Compound  Symmetry  Method  Remark  Result
Mg3Ga12Sn  P4/mmm  r2SCAN  -  Ga–Ga nearest-neighbor distance 2.89 Å; shortest Ga–Sn bond length 2.89 Å; shortest Mg–Ga bond length 2.89 Å
K$_2$PdF$_4$  C2/m  r2SCAN  -  46 component of the elastic stiffness tensor in Voigt notation 2.5 GPa
ScNiRu$_2$C  P4/mmm  r2SCAN  -  magnetisation μ$_{0M}$ 0.19 T; spin polarization ratio at the Fermi level -57 %
YSc$_2$In$_3$  P4/mmm  r2SCAN  -  shortest Sc–In bond length 3.07 Å; shortest Y–In bond length 3.25 Å
C11H13BrN2O2  P21  r2SCAN+rVV10  -  electron m* (∥ a) 1.3 m_e; m$_e$*[010] 1.7 m_e
RbNa2GeF8  P2/m  r2SCAN  -  fluorine 2p occupation number per atom 5.6; barycentre of the filled part of the F 2p band referenced to the valence band edge E$_v$ -1.30 eV
ordered Ba$_{0.25}$Ca$_{0.75}$Te  P6$_3$/mmc  r2SCAN+rVV10  -  calculated direct band gap 2.61 eV; calculated E$_{gap}$ with SO coupling 1.49 eV
La$_3$YSb$_4$  Cmmm  r2SCAN+rVV10  metallic, and in good metals electrons carry most of the heat  K/μ 1.70; longitudinal speed of sound 4.13 km/s; transverse elastic wave velocity v$_t$ 2.37 km/s; average elastic wave velocity v$_m$ 2.64 km/s; Debye temperature 244 K; minimum lattice thermal conductivity 0.48 W/m·K